Computed values

ThAgAsO [P4/nmm] | DFT-r2SCAN | B0 117 GPa